Computed values

1. O-covered RhAl(110) (CsCl structure type), 4.0 O atoms nm⁻², random deposition followed by annealing, sample-averaged (N = 2), 100 Å² surface area per cell: r2SCAN (remark: not checked against measurements; a wider cell would probably scatter more) fraction of reflected electrons with conserved in-plane wavevector 0.56, fraction of electrons reflected into a different band 0.30
2. TiN(100) (clean surface), WF6 adsorbed on a full inhibitor layer of aniline (bound by aniline → C6H6N* + ½ H2; 4.5 per nm²), 1.78 nm² surface unit cell, gas-phase pressure of 10 Pa: transition-state theory on rev-vdW-DF2//r2SCAN+rVV10 (remark: not checked against measurements; with estimated vibrations) log10 θ<sub>eq</sub> of the intact molecule at 400 °C, neglecting reactions -8.9
3. low-density a-InGaZnO<sub>4</sub> (ρ = 5.24 g/cm³), In atom (neighbours O at 2.11, 2.12, 2.12, 2.22 and 2.24 Å; nearest metal Ga at 3.35 Å; 4.34 Å from the defect) at an O vacancy (charge +1; the missing O was bonded to 1 In, 1 Ga and 2 Zn; nearest metals In at 1.9 Å, Zn at 2.3 Å, Zn at 2.4 Å, Ga at 2.7 Å and Zn at 3.6 Å): r2SCAN (remark: not checked against measurements; a learned potential made the glass; this method's Ga and In couplings were 30 to 70% too small in two measured radicals; the isotropic part lacks core polarization; this form is never the stable one in HSE06) isotropic hyperfine interaction with the indium-115 nucleus 78.5 MHz, ¹¹⁵In hyperfine coupling tensor principal component (smallest in magnitude) 78.0 MHz, intermediate-magnitude principal value of the ¹¹⁵In hyperfine tensor 78.2 MHz, largest-magnitude principal value of the ¹¹⁵In hyperfine tensor 79.3 MHz
4. TaN (space group P-6m2), vacancy-mediated silver diffusion, substituting for Ta, as a complex with a vacant Ta site: r2SCAN (remark: this method missed its lab check) activation energy for diffusion with a frozen-in vacancy concentration 2.46 eV
5. reaction dmap* → CH3N(CH3)CH2C(CH3)O* + H* on Al/Ni-terminated NiAl(110), dmap: 1-dimethylamino-2-propoxide: harmonic transition-state theory on r2SCAN+rVV10//rev-vdW-DF2 (remark: the same calculation in rev-vdW-DF2 missed its lab check on barriers) log10(k<sub>f</sub>/s⁻¹) at 200 °C 1.7, log10(k<sub>f</sub>/s⁻¹) at 300 °C 3.7, log10(k<sub>f</sub>/s⁻¹) at 400 °C 5.1, 300 °C reverse rate constant per site at unit coverages, log10(k/s⁻¹) 7.1
6. hexagonal GeO<sub>2</sub>, F<sub>i</sub> center: DD-RSH-CAM (remark: a lower state may be missing; the guest may have taken a host atom's site; the host's gap may be too wide; this method missed its lab check) (2+/0) thermodynamic transition level above the valence band edge 3.41 eV, (2+/0) thermodynamic transition level below the conduction band edge 5.25 eV
7. rhombohedral Sb<sub>2</sub>Te<sub>3</sub> (space group R-3m), Ge<sub>Sb</sub> center: HSE06 + a hydrogenic model with r2SCAN's band mass (remark: an unsure finite-size correction; spin-orbit coupling matters here, and is left out; this method missed its lab check) (0/-) thermodynamic transition level above the valence band edge 0.00 eV, (0/-) thermodynamic transition level below the conduction band edge 0.43 eV
8. the gas-phase reaction TiCp2(OH)2 → TiCp2(OH) + OH: a collision-limit estimate on r2SCAN-D4//PBE0-D3(BJ) (remark: not checked against measurements) upper-bound log10 k(p→∞) at 200 °C, with k in s⁻¹ -18.6, upper-bound log10 k(p→∞) at 300 °C, with k in s⁻¹ -12.1, upper-bound log10 k(p→∞) at 400 °C, with k in s⁻¹ -7.5
9. Hf(NMe2)4 adsorbed on amorphous HfO2 with 6.7 OH per nm², non-dissociative adsorption, θ = 0.84 nm⁻²: r2SCAN+rVV10 (remark: not checked against measurements; one small patch, and a learned potential made the glass; at best metastable, as a reacted form is lower in r2SCAN+rVV10; a bond of the surface opens) energy of adsorption, negative when adsorption is favorable -2.19 eV
10. gas-phase ion-pair formation e⁻ + InMeF(dmp) → InMe(dmp)⁺ + F⁻ + e⁻, dmp: 3-dimethylaminopropyl: r2SCAN-D4//ωB97X-D3(BJ) (remark: not checked against measurements) thermochemical threshold at 0 K 7.09 eV
11. the reaction SiH2N(C(CH3)(NCH(CH3)2))(CH(CH3)2)* → SiHN(C(CH3)(NCH(CH3)2))(CH(CH3)2)* + H* on Si-terminated CoSi2(111): optB88-vdW//rev-vdW-DF2 (remark: not checked against measurements) ΔE<sub>r</sub> (each adsorbed species calculated separately) -0.01 eV
12. gaseous Mg(Me-amd)2, Me-amd: N,N'-dimethylacetamidinato: PBE0-D3(BJ) shortest Mg-N bond length (center to ligand) 2.049 Å, longest Mg-N bond length, centre to ligand 2.053 Å, q(Mg) of the central atom, IAO 1.57 e, Bader partial charge on the Mg centre 1.72 e
13. amorphous mixed oxide of indium, gallium and zinc in the atomic proportions 2:3:1, In atom (neighbours O at 2.05, 2.09, 2.13, 2.34 and 2.38 Å; nearest metal Ga at 3.18 Å; 2.23 Å from the defect) at an O vacancy (charge +1; the missing O was bonded to 2 In and 2 Ga; nearest metals Ga at 1.8 Å, Ga at 2.1 Å, In at 2.2 Å, In at 2.5 Å and Zn at 3.3 Å): r2SCAN (remark: not checked against measurements; a learned potential made the glass; this method's Ga and In couplings were 30 to 70% too small in two measured radicals; the isotropic part lacks core polarization; this form is never the stable one in HSE06) isotropic hyperfine interaction with the indium-115 nucleus 159 MHz, ¹¹⁵In hyperfine coupling tensor principal component (smallest in magnitude) 151 MHz, intermediate-magnitude principal value of the ¹¹⁵In hyperfine tensor 154 MHz, largest-magnitude principal value of the ¹¹⁵In hyperfine tensor 171 MHz
14. Ge (Fd-3m) with In on 1.85% of the Ge sites (8.1×10²⁰ cm⁻³), periodic array of neutral dopants, at the undoped r2SCAN lattice, no spin-orbit coupling, conduction band edge taken at L: LAK on r2SCAN geometries (remark: the same calculation in HSE06 missed its lab check) calculated energy gap change due to doping, between the band edges of host character -0.122 eV
15. polar orthorhombic HfO<sub>2</sub> (S.G. 29, Pca21), 3.12% O site vacancies, uncompensated, stress-free Hf<sub>32</sub>O<sub>62</sub> supercell, uniform polarization switching through the Pbcm phase, oxygen passing through the cation planes: PBEsol (remark: the same calculation in r2SCAN+rVV10 missed its lab check; real films switch at far lower fields) forward-switching intrinsic E<sub>c</sub>, from the steepest gradient of the energy–polarization path 16.3 MV/cm, ideal coercive field from the steepest point of the switching energy profile, backward 16.3 MV/cm
16. Mo(110) (clean surface), reaction Ru(tmm)(CO)3 → C7H5O3Ru* + H* (by C-H scission; Ru(tmm)(CO)3 = tricarbonyl(trimethylenemethane)ruthenium) at a full inhibitor layer of 3-hexyne (bound by hexyne → C6H9* + ½ H2; 3.3 per nm²), less one molecule per cell,, in-plane cell area 1.54 nm²: optB88-vdW//r2SCAN+rVV10 (remark: not checked against measurements) reaction energy with the products still adsorbed, referenced to the separated reactants -1.30 eV
17. amorphous mixed oxide of indium, gallium and zinc in the atomic proportions 3:1:1, Zn atom (neighbours O at 1.93, 1.96, 2.02 and 2.12 Å; nearest metal Zn at 3.10 Å; 2.3 Å from the defect) at an O vacancy (charge +2; the missing O was bonded to 2 In and 2 Zn; nearest metals In at 2.0 Å, Zn at 2.3 Å, Zn at 2.3 Å, In at 3.0 Å and Zn at 3.4 Å): HSE06 ΔSCF on r2SCAN geometries (remark: not checked against measurements; a learned potential made the glass; includes a lasting rearrangement of the glass; without the cell's charged background, about 0.2 eV higher per unit of positive charge) ΔE<sub>B</sub>(Zn 2p) with respect to the pristine-film Zn average 0.80 eV
18. the aqueous equilibrium [Sc(H2O)7]³⁺ + HO2⁻ ⇌ [Sc(HO2)(H2O)5]²⁺ + 2 H2O, ligand, in any protonation state: peroxide: ωB97M-V/SMD//B3LYP-D4 with 12 explicit outer waters plus a DLPNO-CCSD(T) correction found without them (remark: the same calculation in ωB97M-V/SMD missed its lab check; the method's mean absolute error on like measurements is 2.3 log units) base-10 logarithm of the binding constant K at 25 °C 10.7
19. N dangling bond (backed by three Si) near the interface of Si3N4 on Si(111), 5.2 Å into the amorphous Si3N4 from interface 1, total charge 0, reaction: N• + H2 → N-H + H: r2SCAN + transition-state theory with a kT/h prefactor (remark: one path at one site in one model; not checked against measurements) log10 of the ZPE-corrected reverse rate constant in s⁻¹ at 125 °C 10.4, log10 of the ZPE-corrected reverse rate constant in s⁻¹ at 400 °C 11.6
20. Rh (space group Fm-3m), randomly placed interstitial C atoms, 2.9 per 100 lattice sites: PBEsol shortest C–C distance 2.86 Å, closest C···Rh contact 1.94 Å, shortest Rh–Rh distance 2.58 Å
21. SiH<sub>2</sub>N(CH<sub>3</sub>)<sub>2</sub>(a) → N(CH<sub>3</sub>)<sub>2</sub>(a) + SiH<sub>2</sub>(a) at the Si-terminated NiSi<sub>2</sub>(111) surface: RPBE//rev-vdW-DF2 reaction barrier measured from the adsorbed reactant 0.30 eV
22. bare α-Al<sub>2</sub>O<sub>3</sub> (0001) substrate, surface Al atom (bonded to 6 O; 0.7 Å below the adsorbate-free surface's top heavy atom) beside the adsorbed product of the step Hf(NEtMe)4 → Hf(NEtMe)3* + NEtMe*, 0.73 nm⁻² coverage: PBEsol ΔSCF on r2SCAN+rVV10 geometries (remark: its lab check passed, but had no case like this; the product may have lower forms) Al 2p3/2 binding energy shift relative to the substrate peak -0.10 eV
23. one Ag dopant at a first-layer Cu lattice site of the Cu(110) slab: RPBE on rescaled rev-vdW-DF2 geometries (remark: the same calculation in rev-vdW-DF2 missed its lab check on pure metals) ΔE<sub>sub</sub> (Ag from Ag(s), Cu to Cu(s)) -0.20 eV, energy change on moving the impurity to this site from an equivalent site 3.7 Å below the surface -0.62 eV
24. β-Ga2O3 (C2/m) with F on 5.56% of the O sites (3.2×10²¹ cm⁻³), periodic array of neutral dopants, site beside 3 Ga (1 of them tetrahedral), at the undoped r2SCAN lattice, a competing form, moved to the site beside 4 Ga, site symmetry m: r2SCAN (remark: not checked against measurements) energy relative to the preferred form with site symmetry m 0.21 eV, mean NN distance d<sub>NN</sub> of F 2.175 Å, distance from F to its closest neighboring atom 1.938 Å, longest F nearest-neighbor bond length 2.285 Å, off-centre displacement of fluorine 0.17 Å